Computed values

Calculations on a surface Mg atom (bonded to 5 O, and to N of the adsorbate; 0.2 Å above the adsorbate-free surface's top heavy atom; one of 3 alike) beside intact adsorbed Zr(NMe2)4 on clean MgO(100) (areal coverage of 0.71 per square nanometer) with PBEsol ΔSCF on r2SCAN+rVV10 geometries (remark: its lab check passed, but had no case like this; its calibration, in a metal, may not carry over) yield a Mg 2p3/2 BE (vs. E_vac of the adsorbate-free surface, one-point calibration to experiment) of 53.34 eV.